Calculations on Mn3FeCo4Sb2 in I4/mmm (reactions: hydrogen carbon monoxide, pH: 7) with RPBE yield a RPBE-calculated limiting potential UL for H₂ evolution of -0.51 V, a limiting potential of CO2's reduction to CO in RPBE of -0.82 V, a free energy of adsorption of H with the RPBE functional of 0.51 eV, a free energy that frees CO from the electrode in RPBE of 0.12 eV and a limiting potential of hydrogen evolution less that of CO2's reduction to CO in RPBE of 0.30 V.